At the LDA level, an orthorhombic hafnium zirconium nitride HfZr₃N₂(010) slab (#38) (d_slab = 7.6 Å) shows a workfunction of 2.87 eV.
According to HSE06, the (001) surface of CaZn3Ge2 (C2/m) (13.5 Å film) has a workfunction of 3.01 eV.
According to PBEsol, a (100) film of MoIr₈ intermetallic (approx. thickness: 8 Å, orientation: {110} (parent cubic basis), substitution: Co for outermost Ir) has a workfunction of 4.67 eV.
At the MS0 level, the (110) face of tetragonal Au₈Ag intermetallic (#139) (d_slab = 12.2 Å) shows a workfunction of 5.14 eV.
At the r2SCAN+rVV10+SOC level, the (110) face of orthorhombic AuCu₃ intermetallic (#47) (d_slab = 8.6 Å) shows a workfunction of 5.00 eV.
According to HSE06, the (110) surface of VRhSb (F-43m) (4.2 Å film) (remark: doubtful) has a workfunction of 4.51 eV.
According to PBEsol, the (010) surface of ScHfAu4 (C2/m) (7.0 Å film) has a workfunction of 4.13 eV.
At the SG4 level, the (010) face of orthorhombic Sc₆ZnAl₅ intermetallic (#65) (d_slab = 14.2 Å) shows a workfunction of 3.66 eV.
At the r2SCAN+D3(BJ) level, the (010) surface of HfAu5 (Cmmm) (12.0 Å film) shows a workfunction of 4.99 eV.
At the N12 level, the (11-20) face of rhombohedral IrRh₂Ni₂Al₅ intermetallic (#160) (d_slab = 8.3 Å) shows a workfunction of 4.67 eV.
According to HSE06, a hexagonal hafnium zirconium molybdenum nitride Hf₂ZrMo₃N₆(10-10) slab (#189) (d_slab = 8.8 Å) has a workfunction of 4.17 eV.
At the r2SCAN level, the (110) face of tetragonal MnCo₂Ga₃ intermetallic (#123) (d_slab = 7.8 Å) (remark: doubtful) shows a workfunction of 4.71 eV.
At the PBEsol level, a tetragonal B₂C₂Y(101) slab (#140) (d_slab = 8.5 Å) shows a workfunction of 3.39 eV.
According to PBEsol, the (110) face of tetragonal AuAg₄ intermetallic (#87) (d_slab = 13.6 Å) has a workfunction of 4.24 eV.
At the PBEsol level, the (100) surface of La4Cu2O (I4/mmm) (7.4 Å film) shows a workfunction of 2.67 eV.
At the PBEsol level, the (110) face of cubic RhCoZnAl intermetallic (#216) (d_slab = 6.2 Å) shows a workfunction of 4.83 eV.
At the HSE06 level, the (001) face of monoclinic Ag₆Al intermetallic (#12) (d_slab = 18.8 Å) shows a workfunction of 3.96 eV.
At the PBEsol level, a (101) film of molybdenum disilicide (approx. thickness 12 Å, Ge instead of the outermost Si) shows a workfunction of 4.90 eV.
According to PBEsol, the (101) face of tetragonal Mg₅Y intermetallic (#123) (d_slab = 6.7 Å) has a workfunction of 3.60 eV.
According to r2SCAN+D3(BJ), the (010) face of orthorhombic BaPtBi₃ intermetallic (#31) (d_slab = 6.5 Å) (remark: doubtful) has a workfunction of 3.31 eV.
At the HSE06 level, a (101) film of W₂Cr intermetallic (roughly 12 Å in thickness, corresponding to a {310} face of the cubic parent) shows a workfunction of 3.69 eV.
At the r2SCAN level, the (0001) face of trigonal Fe₂Ga₃ intermetallic (#164) (d_slab = 19.5 Å) shows a workfunction of 4.80 eV.
According to PBEsol, the (11-20) surface of HfTa2MoC3 (R3m) (6.2 Å film) has a workfunction of 3.86 eV.
At the PBEsol level, a (010) film of Ba₃Au₄ intermetallic (approx. thickness 12 Å, Cu instead of the outermost Au) shows a workfunction of 2.60 eV.